Simulation summary

r2SCAN run on Zn2Ni2Y in I4/mmm, tetragonal finished: bare Drude plasma energy = 4.40 eV, minimum Drude plasma frequency over polarization directions = 2.85 eV, lowest-energy plasmon = 13.30 eV, plasmonic figure of merit −ε′/ε″ at 633 nm = 0.57, solar absorptivity of the opaque material = 33 %, visible light transmission (VLT) through a 10 nm film = 30 %
r2SCAN run on PtPd4Ti in Cmmm, orthorhombic finished: bare Drude plasma energy = 4.35 eV, minimum Drude plasma frequency over polarization directions = 4.01 eV, lowest-energy plasmon = 8.75 eV, plasmonic figure of merit −ε′/ε″ at 633 nm = 0.16, solar absorptivity of the opaque material = 35 %, visible light transmission (VLT) through a 10 nm film = 11 %
r2SCAN run on rock-salt lanthanum monoxide finished: bare Drude plasma energy = 6.67 eV, lowest-energy plasmon = 2.87 eV, interband absorption onset energy = 1.27 eV, optical transparency window width ΔE above the plasmon = 0.00 eV, plasmonic figure of merit −ε′/ε″ at 633 nm = 2.2, solar absorptivity of the opaque material = 25 %
r2SCAN run on Co2NiInC in P4/mmm finished: bare Drude plasma energy = 2.83 eV, minimum Drude plasma frequency over polarization directions = 2.38 eV, lowest-energy plasmon = 15.67 eV, solar absorptivity of the opaque material = 52 %, visible light transmission (VLT) through a 10 nm film = 33 %, spectral width of the indefinite-permittivity range = 0.00 eV
r2SCAN run on AlNb3C in Cmcm, orthorhombic finished: bare Drude plasma energy = 3.40 eV, minimum Drude plasma frequency over polarization directions = 2.26 eV, lowest-energy plasmon = 20.01 eV, solar absorptivity of the opaque material = 45 %, visible light transmission (VLT) through a 10 nm film = 22 %, spectral width of the indefinite-permittivity range = 0.00 eV
r2SCAN run on Pt5LaCaGe2 in P4/mmm, tetragonal finished: bare Drude plasma energy = 3.30 eV, minimum Drude plasma frequency over polarization directions = 2.92 eV, lowest-energy plasmon = 13.19 eV, plasmonic figure of merit −ε′/ε″ at 633 nm = 0.26, solar absorptivity of the opaque material = 39 %, visible light transmission (VLT) through a 10 nm film = 20 %
r2SCAN run on WMo3 in Immm finished: bare Drude plasma energy = 8.02 eV, minimum Drude plasma frequency over polarization directions = 7.94 eV, lowest-energy plasmon = 11.02 eV, solar absorptivity of the opaque material = 35 %, visible light transmission (VLT) through a 10 nm film = 14 %, spectral width of the indefinite-permittivity range = 0.00 eV
r2SCAN run on Ag3SrAs2 in C2/m, monoclinic finished: bare Drude plasma energy = 2.36 eV, minimum Drude plasma frequency over polarization directions = 1.51 eV, lowest-energy plasmon = 12.61 eV, solar absorptivity of the opaque material = 59 %, visible light transmission (VLT) through a 10 nm film = 32 %, spectral width of the indefinite-permittivity range = 0.00 eV